Simulation summary

(110)-oriented marcasite-type ruthenium diantimonide surface, outermost layer Sb, subsurface Sb and 2 Ru, from the bulk band edges; HSE06 hybrid DFT; ionization energy: 4.9 eV
(101)-oriented SrMnAsF surface (P4/nmm), outermost layer Sr, subsurface MnF, from the bulk band edges; HSE06 hybrid DFT; ionization energy: 2.9 eV
tin monoxide (SnO) (Pmn21), (130) surface, outermost layer SnO, subsurface SnO, from the bulk band edges; HSE06 hybrid DFT; ionization energy: 4.9 eV; vs experiment: SnO (P4/nmm): ionisation energy 4.65 eV (film, p-type, measured in air, photoelectron spectroscopy in air)
(010)-oriented YSc3(BO3)4 surface (P-1), outermost layer 2 O, subsurface YScB2O2, from the bulk band edges; r2SCAN meta-GGA; ionization energy: 7.2 eV